Computed values

1. amorphous Ta2O5 with 4.7×10¹⁴ OH/cm², reaction O-[C5H13O2Si]* + HfCl4 → O-HfCl3* + [C5H13O2Si]Cl at a full inhibitor layer of trimethoxy(propyl)silane (bound by Si(nPr)(OMe)3 + H* → SiC5H13O2* + CH4O; 1.6 per nm²), less one molecule per cell,, 1.27 nm² cell, gas at 10 Pa: transition-state theory on ωB97M-V//r2SCAN+rVV10 (remark: not checked against measurements; one patch of a glass that a learned potential made; the slab has a lower form; with estimated vibrations) log10[k(250 °C)/s⁻¹] for the adsorbed precursor state reacting -9.7
2. a-InGaZnO (In:Ga:Zn = 2:1:1), O atom (bonded to 2 In and 1 Zn; to 2 In, 1 Ga and 1 Zn without the defect; 3.82 Å from the defect) at interstitial H (charge +1; as a hydroxyl; nearest metals In at 2.5 Å, Ga at 2.7 Å, In at 2.7 Å, In at 2.8 Å and In at 3.1 Å): LAK on r2SCAN geometries (remark: such values missed their lab check; a learned potential made the glass) ¹⁷O quadrupolar coupling constant C_Q 4.26 MHz
3. α-quartz SiO2 (P3221), osmium at the silicon position (OsSi), net spin 2 μB at charge -2 and 3 μB at charge -3: HISS + one-dimensional multiphonon theory with HSE06 coupling (remark: a lower electronic state was found; an unsure charge correction; the repulsion is overstated; such values missed their lab check badly, and real capture can be far faster) electron capture cross-section σ_n at 300 K via direct multiphonon emission, defect charge q = -2 before capture 2.1e-23 cm²
4. gaseous MoClBr3⁻, quartet, anion of: tribromochloromolybdenum: r2SCAN-D4//ωB97X-D3(BJ) (remark: the doublet is spin-contaminated, so the true gap may differ much) ΔE_el(quartet → doublet) 0.51 eV
5. the aqueous cleavage of the Si-Ge bond of SiH2(OH)-GeH3 (a cluster model of SiGe) by water, 3 further explicit waters, in pure water, associative path: ωB97M-V/SMD//B3LYP-D4 (remark: this method missed its lab check) E_elec(PC) rel. to isolated reactants -112.1 kJ mol⁻¹
6. InP (F-43m), under a constant hydrostatic pressure of 8 GPa, in shear on (111) along [11-2], other stresses relaxed, stress and strain counted from the hydrostatic state: DFT-r2SCAN strain enthalpy at 21% shear strain 57.3 meV/atom, strain enthalpy at 24.5% shear strain 73.4 meV/atom, strain enthalpy at 28% shear strain 90.1 meV/atom, strain enthalpy at 31.5% shear strain 106.9 meV/atom, strain enthalpy at 35% shear strain 123.2 meV/atom
7. rearranged form of amorphous InGaZnO4 with OH, after replacing 1.7 OH per nm² by Br, reaction OH(surface) + HBr(g) → Br(surface) + H2O(g), 1.16 nm² cell: RPBE//r2SCAN+rVV10 (remark: not checked against measurements; one patch of a glass that a learned potential made) mean energy change of the reaction on going from zero to this coverage -0.86 eV, mean differential reaction energy over the coverage step from 0.9 per nm² to this coverage -0.61 eV
8. Mg/Sn co-substituted wurtzite GaN with cation-site fractions of 8.33% Mg and 8.33% Sn, stress-free, one quasi-random Ga40Mg4Sn4N48 cell, single domain: DFT-HSE06 (remark: not checked against measurements) piezoelectric stress coefficient e33 0.94 C/m², piezoelectric stress coefficient e31 -0.46 C/m², piezoelectric stress coefficient e15 -0.32 C/m², e31,f -0.72 C/m²
9. gaseous BaMe, name: methylbarium: ωB97M-V//ωB97X-D3(BJ) ΔE for cation relaxation from the neutral equilibrium structure -0.04 eV, negative-ion energy change on relaxing from the neutral's geometry -0.01 eV
10. Os2Al3-type Ru2Al3(110) with a flat, clean surface, 155 Å² surface cell: r2SCAN + Boltzmann transport (remark: this method missed its lab check on pure metals) fraction of drift momentum lost in surface scattering, 1 - p (0 if specular) 0.419, Δρ·d per surface, thick-film limit, averaged over current directions 21.34 μΩ cm nm, (ρ − ρ_bulk)·d per surface of a thick film, current parallel to [1-10] 14.81 μΩ cm nm, (ρ − ρ_bulk)·d per surface of a thick film, current parallel to [001] 27.85 μΩ cm nm, degree of diffuse electron scattering 1 - p without relaxation (0 when purely specular) 0.433, thickness-normalised excess resistivity Δρ·d for one surface of a thick film, 100% diffuse scattering 50.95 μΩ cm nm
11. CH2NC(CH3)NCH* on Al/Co-terminated CoAl(110): rev-vdW-DF2 (remark: this method missed its lab check) E_form (ref. CH4(g), NH3(g), H2(g)) 4.03 eV
12. CH3F* on Si-terminated PtSi(011) (setting with b < a < c): optB88-vdW//rev-vdW-DF2 (remark: the same calculation in rev-vdW-DF2 missed its lab check) chemisorption or physisorption energy (negative if bound) -0.26 eV, E_form (ref. CH4(g), HF(g), H2(g)) 0.81 eV
13. MoC (P-6m2), migration of the aluminum interstitial: DFT-r2SCAN Bader charge on Al in the most stable configuration 2.11 e, magnetic moment of Al in the lowest-energy state 0.0 Bohr magnetons, defect-induced volume change upon relaxation, lowest-energy state 14.4 Å3, closest Al-C contact in the lowest-energy structure 1.84 Å, closest Al-Mo contact in the lowest-energy structure 2.32 Å
14. reaction CN* → C* + N* on Si/Ti-terminated C54-TiSi2(131) (axes a < b < c): harmonic transition-state theory on rev-vdW-DF2 (remark: this method missed its lab check on barriers; the surface itself rearranges) log10 of the reverse rate constant in s⁻¹ at 300 °C, per site at unit coverages -3.7
15. amorphous Al2O3 with 7.2×10¹⁴ OH/cm², reaction O-H* + AlMe3 → O-AlMe2* + CH4 (AlMe3 = trimethylaluminium) at a full inhibitor layer of acetic acid (bound by AcOH + OH* → C2H3O2* + H2O; 5.4 per nm²), 1.11 nm² cell, gas at 10 Pa: transition-state theory on HSE06-D3(BJ)//r2SCAN+rVV10 (remark: not checked against measurements; from a constrained structure, not a true saddle; one patch of a glass that a learned potential made; the reference layer relaxed to a lower form; the slab has a lower form; with estimated vibrations) Arrhenius activation energy of the reaction from the adsorbed state at 250 °C 1.39 eV, log10[k(250 °C)/s⁻¹] for the adsorbed precursor state reacting -0.3, common logarithm of the rate coefficient for the reverse process (per second) at 250 °C 8.8, log10 of the reaction probability per surface collision at 250 °C -7.2
16. O⁻ + NbBr⁺ ion-pair channel of gas-phase NbOBr under electron impact: CCSD(T)//ωB97X-D3(BJ) (remark: not checked against measurements; some of this molecule's thresholds have a large triples correction) E_th (thermochemical, 0 K) 13.36 eV
17. Cu on Se's site in free-standing monolayer 2H-MoSe2: rev-vdW-DF2 (remark: a lower bound, as the guest's own compounds aren't counted; not checked against measurements) formation energy in charge state 0, Mo-rich conditions, with Cu in equilibrium with fcc Cu 2.34 eV, formation energy in charge state 0, Se-rich conditions, with Cu in equilibrium with fcc Cu 3.26 eV
18. bare Cu2O(111): r2SCAN on r2SCAN+rVV10 geometries (remark: another termination may be more stable; the surface is metastable, as it has a lower form) high-frequency dielectric constant along the surface normal at the centre of a thin slab 9.9
19. cubic BAs, antimony at the boron position (SbB), charge +1, 1 unpaired electron: DFT-r2SCAN nearest-neighbor Sb–As distance 2.49 Å, k_stretch(Sb–As) for the nearest As 12.2 eV/Å², distance from Sb to each of its 2nd to 4th closest As neighbours 2.50 Å, bond-stretching force constant between antimony and each of its 2nd to 4th closest arsenic atoms 10.2 eV/Å²
20. SiH3CH3 adsorbed at the Si-terminated (011) face of MnP-structured RhSi, with axes b < a < c: rev-vdW-DF2 nearest surface Rh distance from adsorbate Si 2.58 Å, nearest surface Rh distance from adsorbate H 1.69 Å, d(C–H) in the adsorbate 1.10 Å, d(C–Si) in the adsorbate 1.88 Å, longest silicon-hydrogen bond length in the adsorbate 1.69 Å
21. Pt2Si3 (P63/mmc), r2SCAN structure: r2SCAN+SOC + Boltzmann transport with a constant mean free path (remark: the same calculation in r2SCAN missed its lab check) ordinary Hall coefficient for B ∥ a and ω_cτ ≪ 1 at 295 K (R_H < 0 for electrons) 2.56 ×10⁻¹⁰ m³/C, ordinary Hall coefficient R_0 in the low-field limit (T = 295 K, H ∥ c, negative for electrons) 0.202 ×10⁻¹⁰ m³/C, directional mean of the ordinary Hall coefficient for ω_cτ ≪ 1 at 295 K (R_H < 0 for electrons) 1.77 ×10⁻¹⁰ m³/C
22. antipolar Pbca HfO2 co-doped with 12.5% Al and 6.25% Ti on the cation sublattice and charge-compensated by 3.12% vacancies on the O sublattice, stress-free, one quasi-random Hf26Al4Ti2O62 cell: DFT-r2SCAN (remark: not checked against measurements; the polar phase is strongly distorted) energy relative to the polar orthorhombic Pca2_1 phase 20.3 meV per formula unit
23. β-ZrF4(100), reaction ZrCl* + F* + SiCl4(g) → ZrCl2* + SiFCl3(g) at a top Zr atom (originally bonded to 6 F), 1.54 nm² cell: r2SCAN+rVV10 (remark: not checked against measurements) ΔE_uptake of the ligand -0.20 eV
24. isolated Li atom on substrate-free 1H-WS2 single layer with a same-side S vacancy pair on nearest-neighbour sites of the upper face, where it lands from above, in a periodic sheet of 79 atoms: r2SCAN+rVV10 HOMO energy relative to the vacuum level on the atom's side -4.75 eV, lowest unoccupied level relative to vacuum on the atom side -4.27 eV